orthorhombic Nb₂Sn₂O₇ in #45
functional: DFT (r2SCAN)
formation energy: -2.28 eV per atom